Calculated properties

1. amorphous SiO2 with 4.1 OH per nm², reaction [C2H3O2]* + CoCp2 → C5H5* + [C2H3O2]Co(C5H5) (CoCp2 = bis(cyclopentadienyl)cobalt) at a full inhibitor layer of acetic acid (bound by AcOH + OH* → C2H3O2* + H2O; 3.4 per nm²), 1.45 nm² cell: rev-vdW-DF2//r2SCAN+rVV10 (remark: not checked against measurements; a higher saddle may lie on the way; from a constrained structure, not a true saddle; one patch of a glass that a learned potential made; the slab has a lower form) ETS − E(separated reactants) 1.04 eV, activation energy from the adsorbed state 1.58 eV